First-principles data

compound, case, theory, remark, Mg 2p3/2 binding energy shift relative to the substrate peak [eV]
bare (100) face of MgO, "surface Mg atom (bonded to 5 O, and to O of the adsorbate; 0.1 Å above the adsorbate-free surface's top heavy atom) beside intact adsorbed hexafluoroacetylacetone (enol), coverage 0.71 per nm²", HSE06 ΔSCF on r2SCAN+rVV10 geometries, "its lab check passed, but had no case like this; at best metastable, as a reacted form is lower; a bond of the surface opens", 0.67